crystal, space group, system, theory, remark, result
Rb2Sc2Bi2Se, I4/mmm, -, GGA-PBEsol, -, mean density of states in a window of roughly ±0.4 eV centred on EF 0.324 states/eV per atom
Ca2Au2Zn, P4/mbm, -, PET-MAD-S 1.6 (machine-learned potential), -, compression modulus 53 GPa
MgWPt2, P4/mmm, "V_{Pt}^{×}, 32-atom cell", HSE, -, mean density of states in a window of roughly ±0.4 eV centred on EF 0.374 states/eV per atom
CuBiS2, R-3m, "(10-10) surface, 10.8 Å film", PET-OMat-S+D3(BJ) (machine-learned potential), -, surface formation energy 0.55 J/m²
Ru3Pt2CuAl2, P4/mmm, -, GGA-PBEsol, -, average volume per atom 13.6 Å³/atom
VZnHgGa, Pmmm, -, BEEF-vdW, -, theoretical band gap Eg 0.00 eV
MgSc2Ni, P4/mmm, "Ag_{Mg}, 1 in 8", SevenNet-0 (machine-learned potential), -, substitution energy -0.27 eV
VIr2Te6, C2/m, -, r²SCAN, -, ΔEf -0.38 eV/atom
Ta2Al(1 0 1) surface, I4/mcm, 9.9 Å film, GGA-PBEsol, -, mean density of states in a window of roughly ±0.2 eV centred on EF 0.835 states/eV per atom
KNaRu2O6, C2/c, "(001) surface, 13.7 Å film", HSE, "not the ground state; doubtful: the cells may be in different spin or electronic states, so their differences needn't come from the stated change", electron affinity 3.89 eV
Cr2ZnC, P63/mmc, -, mBEEF, -, mean density of states in a window of roughly ±0.4 eV centred on EF 0.639 states/eV per atom; spin polarization around the Fermi energy 15.24 %
CoAgAl, I4mm, -, MACE-MPA-0 (machine-learned potential), -, frequency of the lowest Γ-point optical mode (negative values denote imaginary frequencies) 105.4 cm-1
Hf2ZrSn2S10, Cm, "sheet, 1 layer", HSE06+D3(BJ), -, theoretical smallest direct gap 2.152 eV; harmonic average of the effective mass of holes over crystal directions 0.406 m_0
Ba2SrAl2As4(0 1 0) surface, C2/m, 4.2 Å film, HSE, -, electron affinity 1.89 eV
Pb8S3Se3Te2, Pm, "Al_{Pb} (site 1 of 8), 1 in 16", LDA, -, substitution energy 0.06 eV
CaPdCd, Pnma, -, HSE, -, mean density of states in a window of roughly ±0.4 eV centred on EF 0.357 states/eV per atom
Ba3Sn2BiO9, P-3m1, "neutral Bi-on-Sn antisite, 30-atom cell", HSE, -, mean density of states in a window of roughly ±0.4 eV centred on EF 0.073 states/eV per atom
K2MoO2S2, C2/c, "Mo_{i}^{×}, 28-atom cell", r2SCAN+D3(BJ), -, net spin magnetic moment per cell 2 μ_B; max. atomic spin moment ms 1.680 μ_B
MoCo3Ni4, I4/mmm, -, r²SCAN, -, ΔEf 0.04 eV/atom
TiVO4(0 1 0) surface, P2_1/m, 5.5 Å film, GGA-PBEsol, -, net spin moment 0.17 μB per atom
BaGaGeH(11-20) surface, P3m1, 8.6 Å film, GGA-PBEsol, -, electron affinity 3.19 eV
Mo4ReS8Se2, Cm, "sheet, 2 layers", TASK, "doubtful: the average over energy may be far from the value at the Fermi level itself, and can even change the other way", mean density of states in a window of roughly ±0.2 eV centred on EF 0.473 states/eV per atom
Pt3Cu2, P-3m1, "Li substituting for Cu, 1 in 14", r2SCAN+SOC, doubtful: it includes the strain energy of another functional's geometry, substitution energy -0.93 eV
Ti3Ta2C4, C2/m, -, SevenNet-l3i5 (machine-learned potential), -, average volume per atom 11.6 Å³/atom